Simulation summary

aqueous species Ti(OH)2(H2O)4⁺, octahedral structure, 2S + 1 = 2
functional: B3LYP-D4/C-PCM with no outer waters
highest harmonic wavenumber: 3841 cm-1

reaction RhCp(CO)2* → Rh(cyclo[CCHCHCHCH])(CO)2* + H* on Rh(111)
functional: rev-vdW-DF2
remark: it probably has a faster way to split
C-H distance in the transition state (breaking bond): 1.58 Å
magnitude of the transition state's imaginary frequency (rigid slab): 774 cm-1
net Bader charge on the adsorbate in the transition state: -0.49 e
zero-point correction to the forward barrier: -0.24 eV

layered hexagonal (held flat) Al0.67Sc0.33N with B on 4.17% of the cation sites, stress-free, one quasi-random Al30Sc16B2N48 cell
functional: r2SCAN meta-GGA
remark: not checked against measurements
energy relative to the wurtzite phase: 120.1 meV per formula unit

zinc- and tin-codoped wurtzite GaN, with 16.7% and 16.7% of cation sites occupied, respectively, no applied stress, one SQS realization with cell contents Ga32Zn8Sn8N48
functional: r2SCAN+rVV10
mean Born effective charge of Ga (perpendicular to c): 2.68 e
mean Born effective charge of Ga (along c): 2.80 e
mean Born effective charge of Zn (perpendicular to c): 1.96 e
mean Born effective charge of Zn (along c): 2.08 e
mean Born effective charge of Sn (perpendicular to c): 3.28 e
mean Born effective charge of Sn (along c): 3.53 e